At the transition-state theory on HSE06-D3(BJ)//r²SCAN+rVV10 level, the reaction [C3H4F3S]* + MoO2Cl2 → Cl* + [C3H4F3S]MoO2Cl at a full inhibitor layer of CF3C2H4SH (bound by CF3C2H4SH + NH2* → C3H4SF3* + NH3; 3.4 per nm²), less one molecule per cell, on amorphous Si3N4 with 4.3 NH2 and 4.3 NH per 100 Å² of surface (10 Pa gas pressure, 1.16 nm² cell) (remark: not checked against measurements; a higher saddle may lie on the way; a lower path may exist; an unconfirmed saddle; its edge-sharing tetrahedra may be unusually reactive; one patch of a glass that a learned potential made; the reference layer relaxed to a lower form; the slab has a lower form; with estimated vibrations) shows a log k (base 10, k in s⁻¹) for the surface reaction from the adsorbed state at 400 °C of 2.0.
At the transition-state theory on rev-vdW-DF2//r²SCAN+rVV10 level, the reaction O-H* + RuO4 → O-RuO3(OH)* at a full inhibitor layer of (dimethylamino)trimethylsilane (bound by SiMe3(NMe2) + H* → SiC3H9* + C2H7N; 2.8 per nm²) on amorphous SiO2 with 4.1 OH per nm² (1.45 nm² cell, gas at 10 Pa) (remark: not checked against measurements; one patch of a glass that a learned potential made; the slab has a lower form; with estimated vibrations) shows a log k (base 10, k in s⁻¹) for the surface reaction from the adsorbed state at 250 °C of -5.3.
According to transition-state theory on rev-vdW-DF2//r²SCAN+rVV10, the reaction MoCl5 → MoCl5* (between the inhibitors) at a full inhibitor layer of butylamine (bound by BuNH2 → C4H10N* + ½ H2; 6.1 per nm²), less one molecule per cell, on clean W(110) (10 Pa gas pressure, 1.48 nm² cell) (remark: not checked against measurements; from a constrained structure, not a true saddle; the adsorbed precursor is ionized, so this holds only at about one per cell; the top may be a constrained point on the way into the layer; with estimated vibrations) has a log k (base 10, k in s⁻¹) for the surface reaction from the adsorbed state at 400 °C of 5.0.
At the transition-state theory on rev-vdW-DF2//r²SCAN+rVV10 level, the reaction Hf(NMe2)4 → HfC8H24N4(H)* (in which the surface's O-H bond parts, with what it took from the surface in brackets; Hf(NMe2)4 = tetrakis(dimethylamido)hafnium) at a full inhibitor layer of hexamethyldisilazane (bound by SiMe3(NHSiMe3) + H* → SiC3H9* + SiC3H11N; 2.5 per nm²), less one molecule per cell, on amorphous HfO2 with 6.7 OH/nm² (10 Pa gas pressure, 1.19 nm² cell) (remark: not checked against measurements; one patch of a glass that a learned potential made; with estimated vibrations) shows a log k (base 10, k in s⁻¹) for the surface reaction from the adsorbed state at 250 °C of 7.5.
At the transition-state theory on rev-vdW-DF2//r²SCAN+rVV10 level, the reaction O-[C4H12NSi]* + MoCp2H2 → O-MoH(C5H5)2* + [C4H12NSi]H (MoCp2H2 = bis(cyclopentadienyl)dihydridomolybdenum) at a full inhibitor layer of bis(dimethylamino)dimethylsilane (bound by SiMe2(NMe2)2 + H* → SiC4H12N* + C2H7N; 1.8 per nm²), less one molecule per cell, on amorphous Al2O3 with 7.2 OH/nm² (10 Pa gas pressure, 1.11 nm² cell) (remark: not checked against measurements; from a constrained structure, not a true saddle; one patch of a glass that a learned potential made; the slab has a lower form; with estimated vibrations) shows a log k (base 10, k in s⁻¹) for the surface reaction from the adsorbed state at 250 °C of -17.9.
At the transition-state theory on optB88-vdW//r²SCAN+rVV10 level, the reaction Ru(tmm)(CO)3 → C7H5O3Ru* + H* (by C-H scission; Ru(tmm)(CO)3 = tricarbonyl(trimethylenemethane)ruthenium) at a full inhibitor layer of (dimethylamino)trimethylsilane (bound by SiMe3(NMe2) → SiC5H14N* + ½ H2; 1.9 per nm²) on clean Ru(0001) (10 Pa gas pressure, 1.57 nm² cell) (remark: not checked against measurements; from a constrained structure, not a true saddle; the inhibitors move aside, over an unknown barrier; the rate leaves out the wait in a deeper state, so may be far too fast; the top may be a constrained point on the way into the layer; with estimated vibrations) shows a log k (base 10, k in s⁻¹) for the surface reaction from the adsorbed state at 250 °C of 1.0.